Simulation summary

PBEsol+DMFT predicts that the (10-11) surface of NiCu (R-3m) (6.4 Å film) has a largest lasting magnetic moment of any d shell in the paramagnetic regime of 0.512 μ_B, an instantaneous d-shell moment (maximum over sites) of 1.027 μ_B and a mass enhancement m*/m of 3.063. PBEsol+DMFT predicts that A15 V3Ge (Pm-3n) has a largest lasting magnetic moment of any d shell in the paramagnetic regime of 0.314 μ_B and an instantaneous d-shell moment (maximum over sites) of 1.886 μ_B. PBEsol+DMFT predicts that ordered FeGa0.25Al0.75 (Pmmm) has a largest lasting magnetic moment of any d shell in the paramagnetic regime of 0.745 μ_B and an instantaneous d-shell moment (maximum over sites) of 1.801 μ_B. PBEsol+DMFT predicts that Zn2MnPN4 (Fmm2) has a largest lasting magnetic moment of any d shell in the paramagnetic regime of 3.956 μ_B and an instantaneous d-shell moment (maximum over sites) of 4.060 μ_B.